At the DFT-r2SCAN level, nitrogen on oxygen's site with extra fluorine near the interface of amorphous SiO2 on amorphous InGaZnO4, model 2 (z = 6.4 Å into amorphous InGaZnO4, with z = 0 at interface 1) (remark: one site in one model; includes a wider rearrangement of the stack; an unsure charge correction; a nearby site is lower; a lower state of another sort isn't counted; not checked against measurements) shows a binding energy (positive if bound) relative to interstitial F 7.0 Å into the amorphous InGaZnO4, Fermi level at the VBM of amorphous InGaZnO4 of 0.73 eV.

According to harmonic transition-state theory on r2SCAN+rVV10//rev-vdW-DF2, the loss of one H atom from adsorbed Ir(CH2CHCH2)(CO)3 to the Ir(211) surface, leaving Ir(CH2CHCH)(CO)3* and H*, at an oxygen precoverage of 7.7 atoms per nm² (surface cell area 1.82 nm²) (remark: the same calculation in rev-vdW-DF2 missed its lab check on clean surfaces' barriers; a lower path, on which other bonds change too, may exist; the path may rise further; only an estimate, as no saddle converged; may be too fast, as any rise to the separated fragments isn't counted) has a common logarithm of the reaction probability per surface collision from the gas phase at 300 °C, layer blocking not included of 0.0.

At the DFT-HSE06 level, a complex of tin substituting for hafnium and a hydrogen interstitial defect in baddeleyite-type hafnium(IV) oxide (total magnetic moment 1 μB for q = -2 and 0 μB for q = -3) (remark: one charge is never the lowest (negative U); the pair isn't bound at some charges) shows an E(2−/3−) - E_VBM of 4.37 eV and an E_CBM - E(2−/3−) of 1.35 eV.

At the HSE06 on r2SCAN+rVV10 geometries level, Hf0.5Zr0.5O2 (polar orthorhombic Pca2₁) doped with Sc on 12.5% of the cation sublattice and charge-balanced by vacancies on 3.12% of O sites (ε = 0% (biaxial), (111) film, Hf14Zr14Sc4O62 SQS supercell, uniform P reversal along the tetragonal-mediated path) (remark: not checked against measurements) shows a barrier height for polarization switching of 26.1 meV per formula unit.

According to rev-vdW-DF2, NH2 adsorbed on Mo(321) precovered with 10.8 F per nm² (1.11 nm² cell) (remark: this method missed its lab check on clean surfaces) has a formation energy w.r.t. NH3(g) + H2(g) of -0.72 eV and a weakening of adsorption relative to the clean surface (positive if weaker) of 1.00 eV.

At the DFT-r2SCAN level, NiAl3 (nickel trialuminide) (#62) (D0_11 (Fe3C-type), axes ordered c < a < b, relaxed shear in the (010)[001] system) shows a relative volume change at 17.5% shear strain of 1.7 % and a relative volume change at 21% shear strain of 2.3 %.

At the DFT-r2SCAN level, ZrO2 (zirconium(IV) oxide) (#29) (polar orthorhombic cell, lattice parameters b < c < a, [010] uniaxial tension, remaining stresses fully relaxed) shows a strain energy at 1% tensile strain of 1.1 meV atom⁻¹, a strain energy at 2.5% tensile strain of 7.1 meV atom⁻¹, a strain energy at 5% tensile strain of 28.3 meV atom⁻¹, a strain energy at 7.5% tensile strain of 63.3 meV atom⁻¹, a strain energy at 10% tensile strain of 110.7 meV atom⁻¹ and a strain energy at 12.5% tensile strain of 167.6 meV atom⁻¹.

According to rev-vdW-DF2, Zr(C2H5)F3* → Zr(C2H4)F3* + H* on D0₂₃-ZrAl3(110), Al-terminated (remark: this method missed its lab check; the barrier may be too low, as DFT didn't follow the whole path) has a forward activation barrier from the adsorbed reactant of 0.58 eV.

According to DFT-r2SCAN, diffusion of the pair of substitutional Ru and a vacancy on Si sites in bulk C11b WSi2 (remark: not checked against measurements) has a migration barrier Em of 1.01 eV.

At the r2SCAN with HSE06 band edges level, Pt on W's site in WO3 (P21/c) (in the growth that favours it most, with chemical potentials relative to the elements of 0 eV for Pt and -5.96 eV for W) (remark: not checked against measurements) shows an E_form at the VBM (q = +4) of 0.66 eV, an E_form at the VBM (q = +2) of 2.30 eV, an E_form at the VBM (q = +1) of 2.96 eV, an E_form at the VBM (q = 0) of 3.99 eV, an E_form at the VBM (q = -1) of 5.16 eV and an E_form at the VBM (q = -2) of 6.74 eV.

At the r2SCAN+rVV10 level, a 4-atom rhodium cluster adsorbed on θ-TaN(0001) whose next N sites are all filled by NH (putative global minimum, unreacted with the surface) (remark: this method missed its lab check; the intact adatom is only metastable; rests on an intact structure that is metastable against reacting with the surface; the program warned about an electronic state; the slab's magnetism may be an artefact; an idealized termination) shows a cluster binding energy per atom vs. separated adatoms on the surface (positive = bound) of 1.17 eV.

At the r2SCAN+rVV10 level, the polar Pca2₁ phase of HfO2 with 6.25 cat.% Mg and 6.25 cat.% Mo (fully relaxed Hf28Mg2Mo2O64 supercell, one special quasi-random structure) shows an average Z*_Born(Mg) of 2.36 e, an average Z*_Born(Hf) of 5.24 e, an average Z*_Born(Mo) of 6.25 e and an average Z*_Born(O) of -2.56 e.